According to harmonic transition-state theory on optB88-vdW//rev-vdW-DF2, the reaction MoO(acac)2* → Mo(acac)2* + O* on Mo(321) (acac: acetylacetonate) (remark: the same calculation in rev-vdW-DF2 missed its lab check on barriers) has a log10 of the forward rate constant in s⁻¹ at 200 °C of 8.6, a log10 of the forward rate constant in s⁻¹ at 300 °C of 9.4, a log10 of the forward rate constant in s⁻¹ at 400 °C of 10.0 and a log10 kb (s⁻¹ per site, unit coverages) at 300 °C of 7.3.
According to r²SCAN on r²SCAN+rVV10 geometries, a vacuum-separated Hf0.5Zr0.5O2 (100) slab containing 6 cation planes and constructed from the non-centrosymmetric orthorhombic structure (space group Pca2_1) (polar axis c, Hf and Zr in alternate planes, 1×2 cell, bare, doped with 1 Ge for Hf per 51 Å² cell, dopants in the outermost cation layer at the face with the lower vacuum level before doping) (remark: the same calculation in r2SCAN+rVV10 missed its lab check; the doped film is only metastable; includes the doped film's leaving its phase with the dopants in the middle) has a segregation energy from the film's middle (negative if favorable) of -0.553 eV per Ge.
At the B2GP-PLYP-D3(BJ)//ωB97X-D3(BJ) level, the gas-phase dissociative electron attachment e⁻ + Si(iPr)Cl2 → SiCl2⁻ + iPr (remark: not checked against measurements) shows a thermodynamic threshold energy at 0 K of 0.62 eV.
At the rev-vdW-DF2//r²SCAN+rVV10 level, the reaction HBr(g) → HBr(surface, split or whole) on initially bare rutile TiO2(110), after adsorbing 0.9 HBr per nm² (1.15 nm² cell) (remark: not checked against measurements; sensitive to the slab's thickness) shows an average reaction energy from zero to this coverage of -1.38 eV.
According to PBEsol on HSE06 geometries, a pair made of Cu at an interstitial site and B on the Si site in alpha-quartz SiO2 (charge -1, spin 1/2, about C2 symmetry, nucleus: B with 4 O at 1.43 to 1.51 Å, part of the defect, 2.65 Å from the atom with the most spin) (remark: this charge is never the stable one) has an isotropic hyperfine parameter a for ¹¹B of 0.66 MHz, an A_dip(¹¹B) (A∥ = A_iso + 2A_dip) of 0.31 MHz, a nuclear quadrupole coupling constant of ¹¹B of -0.84 MHz and a Voronoi atomic spin population ρ of 0.001 electrons.
According to DFT (r2SCAN), Re on the Zr site in monoclinic ZrO2 (P2_1/c, monoclinic) has a shortest Re–O bond length, q = -1 of 2.02 Å and an off-centre displacement of the Re atom at charge -1 of 0.22 Å.
At the DD-RSH-CAM level, Li at an interstitial site in alpha-TeO2 (P4_12_12, tetragonal) (remark: the carriers may be the host's own; a lower state may be missing; a further charge may be stable; this method missed its lab check) shows a sole stable charge state of 1 e.
According to r²SCAN+rVV10, a freestanding rutile-type SnO2 (P42/mnm) nanosheet with (110) faces and a thickness of 4 cation layers (ε∥ = +2% (biaxial), no surface passivation) (remark: not checked against measurements) has an avg. cation Bader charge, cation layer no. 1 from surface, avg. of both faces of 2.49 e and an avg. cation Bader charge, cation layer no. 2 from surface, avg. of both faces of 2.57 e.
At the RPBE//rev-vdW-DF2 level, a layer of Cl adatoms on the Si-terminated C49-TiSi2(021) surface (a < c < b setting) (1.36 nm² of surface per periodic cell) (remark: not checked against measurements) shows a mean reaction energy per adsorbate for forming the adlayer from Cl2(g), at 0.7 nm⁻² of -1.94 eV, a mean reaction energy per adsorbate for forming the adlayer from Cl2(g), at 3.7 nm⁻² of -1.88 eV, a mean reaction energy per adsorbate for forming the adlayer from Cl2(g), at 5.2 nm⁻² of -1.86 eV and a mean reaction energy per adsorbate for forming the adlayer from Cl2(g), at 7.4 nm⁻² of -1.77 eV.
According to transition-state theory on HSE06-D3(BJ)//r²SCAN+rVV10, the etch step (*Si)3Si(CH3) + HF(g) → (*Si)3SiF + CH4(g) (HF replacing CH3) on Si(111):CH3 (one CH3 bound to each first-layer Si) (computational cell spanning 1.15 nm² in the surface plane) (remark: r2SCAN+rVV10 missed its lab check on barriers) has a log10 of the reaction rate per free site in s⁻¹ from the gas phase at 1 Torr and 25 °C of -30.5, a log10 of the reaction rate per free site in s⁻¹ from the gas phase at 1 Torr and 250 °C of -16.1, a log10 of the reaction rate per free site in s⁻¹ from the gas phase at 1 Torr and 600 °C of -8.3 and a log10 of the rate constant in s⁻¹ for passage from the adsorbed state through the TS at 25 °C of -23.5.
According to LAK on r²SCAN geometries, a Zn atom (neighbours O at 2.00, 2.02, 2.16, 2.25 and 2.25 Å; H at 1.77 Å; nearest metal Zn at 2.88 Å; 1.77 Å from the defect) at an O vacancy holding two H (charge +1; as two H on metals; the missing O was bonded to 2 In and 2 Zn; nearest metals Zn at 1.9 Å, In at 2.1 Å, In at 2.3 Å, Zn at 3.0 Å and Zn at 3.4 Å) in amorphous In-Zn mixed oxide with a molar In-to-Zn ratio of 1:2 (remark: a learned potential made the glass; the isotropic part lacks core polarization; this form is never the stable one in HSE06) has an isotropic ⁶⁷Zn hyperfine coupling constant of -20.5 MHz, a principal ⁶⁷Zn HFCC (smallest in magnitude) of -4.8 MHz, an intermediate-magnitude ⁶⁷Zn A-tensor principal component of -22.9 MHz and a principal value of A(⁶⁷Zn) with the largest magnitude of -33.8 MHz.
According to r²SCAN+rVV10, lone nickel atom on a free-standing one-layer 1T-TiS2 membrane with two S vacancies, one in each face and as near each other as possible (remark: not checked against measurements; the empty opening is metastable) has a barrier to cross the sheet from its most stable binding site of 1.75 eV.
At the DFT (r2SCAN) level, Si3Ge (P-4m2) with C on 3.12% of the Ge sites (3.8×10²⁰ cm⁻³) (ordered alloy, periodic array of neutral dopants, at the undoped r2SCAN lattice) (remark: not checked against measurements) shows a mean lattice strain Δa/a on cell relaxation of -0.340 %, a lattice strain parallel to c on releasing the cell constraint of -0.352 %, a lattice strain perpendicular to the c axis upon cell relaxation of -0.333 %, a ratio of linear lattice strain to dopant concentration, ε/N of -9.01 Å^3 and a computed bandgap shift caused solely by the dopants' lattice strain of -0.022 eV.
At the rev-vdW-DF2 level, CH3F adsorption on Si-terminated MnP-type RhSi(011), axes ordered b < a < c shows a length of the longest C-H bond within the adsorbed species of 1.10 Å and a r(C–F) within the adsorbate of 1.43 Å.
According to r²SCAN+rVV10, the band of the antisymmetric deformation of CH3 bonded to Al and Si (mixed with the antisymmetric deformation of CH3 bonded to Si; 2 modes per cell) at the reacting site after the step SiMe3(NMe2) → SiMe3* + NMe2* on bare AlN(10-10) (cell covering 0.9 square nanometres) (remark: the product may have lower forms) has a relative weight of the specified vibration in the band of 51 %.
At the HSE06-D3//r²SCAN+rVV10 level, HBr bound to hydroxylated monoclinic HfO2(-111), areal OH densities: terminal 2.3/nm², bridging 2.3/nm² (coverage 0.76 per nm², reacted: split into Br (on Hf) and H (on O), 1 Br-H bond opened) (remark: not checked against measurements; other products may be lower) shows an adsorption energy with surface reaction, referenced to the gas-phase molecule (exothermic negative) of -1.96 eV.